According to r²SCAN (Freysoldt), 10^19.5 cm⁻³ Si in AlGaN with 30% Al, grown at 900 °C and Δμ(N) = −1 eV (remark: the most electrons that any dose of the donor gives) has a base-10 logarithm of the doping limit per cm³ of 19.86.

According to r2SCAN, rock-salt ScN has a net magnetization of 0.00 μB per atom.

According to HSE06, Ca₂MgSb₂ (No. 62) has a computed minimum direct band gap of 1.01 eV.

At the G0W0 from r²SCAN level, alpha-AlAsO₄ shows a smallest direct quasiparticle gap from G0W0 on top of r2SCAN of 8.07 eV and a r2SCAN-based G0W0 direct–fundamental gap difference of 0.07 eV.

At the r2SCAN level, RbAlMo₂O₈ (No. 164) shows a computed bandgap energy of 4.36 eV.

At the PBEsol level, InP: the InP(110) surface with 2 O and 2 H added, and 3 In removed, structure de3a7e shows a ΔE vs. initial structure of -2.34 eV.

At the PBE level, the TiN metal gate on 1.8 nm HfO₂ over 0.5 nm SiO₂ (cap plane: 1 Y, oxygen plane: 3 N, contact plane: 4 Mo) shows a work of separation per unit area of 7.18 J/m².

At the r²SCAN+rVV10 level, CsCl-type YbRh(110) shows a surface formation energy of 1.65 J/m².